| compound | symmetry | system | functional | result |
|---|---|---|---|---|
| Rb2ZrI3Br3 | R3m, #160 | superlattice, 1/1 stacking | r²SCAN | formation energy per atom -1.77 eV per atom |
| intermetallic Ta4ReWMn2 | Pmm2, #25 | - | TM | mean density of states in a window of roughly ±0.4 eV centred on E_F 0.476 states/eV per atom |
| intermetallic CoNi | P4/nmm, #129 | superlattice, 4/4 stacking | MACE-MPA-0 (machine-learned potential) | atomic volume 10.9 Å^3/atom |
| MnRuP4 | P2/m | - | PET-OMat-S (machine-learned potential) | Voigt–Reuss–Hill shear modulus 111.8 GPa; isotropic Young's modulus in the Voigt–Reuss–Hill (VRH) scheme 276.1 GPa; maximum phonon frequency at Γ (simulation cell) 437.4 cm-1; Hill-averaged Poisson ratio 0.235; longitudinal sound speed in the polycrystalline material 7.624 km/s; v_t (polycrystal) 4.487 km/s |
| Sc2NAs | R-3m, #166 | - | r²SCAN | atomic volume 15.5 Å^3/atom |
| ordered Ta0.5Nb0.5N | Pmma, #51 | superlattice, 3/3 stacking | rev-vdW-DF2 | calculated E_g 0.00 eV |
| intermetallic Hf2CuPd | P2_1/m, #11 | superlattice, 2/2 stacking | PET-OMAD-S (machine-learned potential) | atomic volume 17.1 Å^3/atom |
| CoCuPtAl2 | Pmn21 | 2 + 2 superlattice | TPSS | mean density of states in a window of roughly ±0.4 eV centred on E_F 0.538 states/eV per atom |
| La2Au2AlInGa4 | Pmm2, #25 | superlattice, 1/1 stacking | GGA-PBEsol | atomic volume 20.8 Å^3/atom |
| intermetallic Pd3Cd | P6_3/mmc, #194 | - | HSE03 | atomic volume 16.1 Å^3/atom |
| MgAgHf2Zr2Pd2 | P4mm, #99 | superlattice, 1/1 stacking | GGA-PBEsol | mean density of states in a window of roughly ±0.4 eV centred on E_F 0.534 states/eV per atom |
| Sn3Pb3SeSTe4 | P1, #1 | superlattice, 2/2 stacking | HSE | density ρ 6.989 g/cm^3; nearest-neighbor distance averaged over all atoms 2.933 Å; cell length a 7.710 Å; b lattice parameter 8.879 Å; unit cell dimension c 11.10 Å; mean S–neighbor distance (6 nearest neighbors) 3.053 Å |